With HSE06, as a correction to r2SCAN+rVV10, we obtain for the TlCO3 (0001) surface (space group R-3, #148) a HSE06 ionization potential of the most stable surface of 6.18 eV and an electron affinity χ calculated with HSE06 of 3.20 eV.

With HSE06+D3, we obtain for RbNaLiCuTe$_{2}$ (space group P-4m2) a computed minimum vertical gap between the valence and conduction bands of 2.22 eV, a computed SOC-corrected band gap of 1.94 eV, a theoretical density of 4.86 g cm⁻³ and an energy above the lowest-energy combination of other phases of 23 meV atom⁻¹.